Simulation summary

C diffusion along the Σ9 (111)/(-1-15)[1-10] asymmetric tilt grain boundary in fcc Cu was studied in DFT-r2SCAN (remark: this method missed its lab check), where its energy of the substitutional C above the most stable state of C there equals 0.67 eV.